Simulation summary

Crystal & Space group & Method & Remark & Top optical phonon [cm-1] \\
\hline
Ga3InN3As & Cm, no. 8 & DFT-PBEsol & without LO-TO splitting & 546 \\
AlAg2La8 & C2/m, no. 12 & PET-OMAD-S (machine-learned potential) & without LO-TO splitting & 251 \\